Simulation summary

Within r2SCAN+rVV10, O12 Pb3 Ti1 Zr2 (P2/c) is found to have a rigidity modulus of 61 GPa and a Young's modulus of 160 GPa.